DFT results

At the r²SCAN+rVV10 level, Zn9Be2Mn2As2Te10 (space group P42/nmc) shows a maximum atomic magnetic moment μ_max of 3.97 μB, a spontaneous magnetization of 0.00 T and an energy by which FM order is favored over the best competing order of -432 meV per magnetic atom.